DFT results

ruthenium tetrabromide (No. 65) | r²SCAN+rVV10 | distance to the next valence band of its spin: 0.00 eV
Rb3Y2PuSe6 (No. 12) | r²SCAN+rVV10 | distance to the next valence band of its spin: 0.04 eV | distance to the valence top of the other spin: 0.96 eV
Ca2CuO2F2 (No. 139) | r²SCAN | distance to the next valence band of its spin: 1.19 eV
Na3La2TiS6 (No. 12) | r²SCAN | distance to the next valence band of its spin: 1.48 eV